Computed values

monoclinic Be2ClF7 (No. 9) by hybrid DFT (HSE06) → calculated least direct gap 5.84 eV
orthorhombic Li2Zn2InGa5As8 (No. 25) by hybrid DFT (HSE06) → calculated least direct gap 1.02 eV
CsUO3 (Pm-3m) by hybrid DFT (HSE06) → calculated least direct gap 3.72 eV
monoclinic Li3MgGeP3 (No. 8) by DFT (r2SCAN) → calculated least direct gap 0.75 eV
monoclinic Na2AuP (No. 15) by hybrid DFT (HSE06) → calculated least direct gap 1.04 eV, density 4.74 g/cm³, energy above competing phases -99 meV/atom
CuAs2 (Pca21) by hybrid DFT (HSE06) → calculated least direct gap 1.30 eV, density 5.93 g/cm³, energy above competing phases -22 meV/atom [measured: CuAs2 (paxite, P21/c): density = 5.97 g/cm³ (calculated from X-ray cell)]
monoclinic SiO(SO3) (No. 14) by r2SCAN+rVV10 → calculated least direct gap 5.58 eV
rhombohedral ScRh(BO3)2 (No. 148) by hybrid DFT (HSE06) → calculated least direct gap 3.86 eV
triclinic ordered W0.5Mo0.5O3 (No. 2) by hybrid DFT (HSE06) → calculated least direct gap 2.85 eV, calculated band gap with spin-orbit coupling 2.84 eV
cubic nitrogen trifluoride (NF3) (No. 198) by r2SCAN+rVV10 → calculated least direct gap 7.58 eV
triclinic Mg4ZrN4 (No. 2) by hybrid DFT (HSE06) → calculated least direct gap 2.54 eV
monoclinic Cs2S2O5 (No. 11) by hybrid DFT (HSE06) → calculated least direct gap 4.71 eV, calculated band gap with spin-orbit coupling 4.67 eV
orthorhombic Ba2SiO3(TeO3) (No. 19) by hybrid DFT (HSE06) → calculated least direct gap 3.91 eV, calculated band gap with spin-orbit coupling 3.91 eV, density 4.96 g/cm³, energy above competing phases 18 meV/atom
orthorhombic ordered Ge0.75Si0.25O2 (No. 65) by hybrid DFT (HSE06) → calculated least direct gap 4.44 eV, calculated band gap with spin-orbit coupling 4.44 eV
Ba4Zn4Sn19 (I-43m) by hybrid DFT (HSE06) → calculated least direct gap 0.43 eV
monoclinic Li4ZnAlAs3 (No. 8) by DFT (r2SCAN) → calculated least direct gap 1.42 eV
rhombohedral AlSi2P (No. 160) by hybrid DFT (HSE06) → calculated least direct gap 2.18 eV, density 2.32 g/cm³
Cs2Bi2V2MoO12 (Cc) by DFT (r2SCAN) → calculated least direct gap 3.31 eV
hexagonal W15Te6Se14S10 (No. 174) by HSE06+D3 → calculated least direct gap 0.86 eV, calculated band gap with spin-orbit coupling 0.75 eV, density 9.30 g/cm³, energy above competing phases 38 meV/atom
rhombohedral Bi6IrO12 (No. 148) by hybrid DFT (HSE06) → calculated least direct gap 1.57 eV, calculated band gap with spin-orbit coupling 1.36 eV
tetragonal CdInGaSnP4 (No. 82) by HSE06+D3 → calculated least direct gap 1.62 eV, calculated band gap with spin-orbit coupling 1.60 eV, density 4.83 g/cm³, energy above competing phases 8 meV/atom
rhombohedral BaCeN2 (No. 166) by hybrid DFT (HSE06) → calculated least direct gap 1.23 eV
tetragonal Ca2MgSiTe (No. 129) by hybrid DFT (HSE06) → calculated least direct gap 0.45 eV, density 3.19 g/cm³, energy above competing phases 54 meV/atom
tetragonal Zn2GeP2Se (No. 119) by hybrid DFT (HSE06) → calculated least direct gap 1.24 eV
monoclinic As2TeS2 (No. 5) by hybrid DFT (HSE06) → calculated least direct gap 1.81 eV
rhombohedral SrSn2P2 (No. 166) by hybrid DFT (HSE06) → calculated least direct gap 0.21 eV
AgAsO3 (R-3) by HSE06+D3 → calculated least direct gap 2.34 eV, density 6.60 g/cm³, energy above competing phases -45 meV/atom
Rb4Re2O9 (C2) by DFT (r2SCAN) → calculated least direct gap 2.80 eV
tetragonal AcVO4 (No. 88) by hybrid DFT (HSE06) → calculated least direct gap 4.92 eV
MgGeSb2 (I-42d) by hybrid DFT (HSE06) → calculated least direct gap 1.00 eV
tetragonal Tl2CdZrSe4 (No. 121) by r2SCAN+rVV10 → calculated least direct gap 1.73 eV
monoclinic NaLiZn4In2Te8 (No. 6) by hybrid DFT (HSE06) → calculated least direct gap 2.04 eV, density 4.97 g/cm³, energy above competing phases 25 meV/atom